Task: estimate the HISS result for brownmillerite-type In2Sr2O5.
Answer: computed smallest direct gap 3.025 eV

Q: What does vdW-DF-cx give for PbSnBa2O6 (C2/m)?
A: The volume is 15.0 Å³ per atom.

Task: estimate the r²SCAN result for D022 MoNi3 (I4/mmm).
Answer: resistivity times mean free path, ρλ (along c) 26.43 10⁻¹⁶ Ω m²

Task: estimate the HSE06 result for ordered Mg0.4Hg0.2Zn0.4Se (R3m) (+3% [11-20] uniaxial strain).
Answer: computed band gap 1.39 eV

Task: estimate the HSE06 result for GaAl3In2As4P2 (Cm) (P = 3 GPa).
Answer: longest distance from P to its first shell of neighbours 2.526 Å and change in volume -3.753 %

Task: estimate the MACE-MPA-0 (machine-learned potential) result for Ti2TaSi3 (P2/m).
Answer: energy of formation -0.40 eV per atom

Task: estimate the HISS result for ordered Cd0.4Mg0.6S0.4Te0.6 (R3m) (biaxial ε∥ = -1%, (0001) plane).
Answer: computed band gap 1.79 eV

Q: What does r²SCAN give for BaVAsO6 (P312)?
A: The hole mass (harmonic mean over directions) is 2.061 m_e.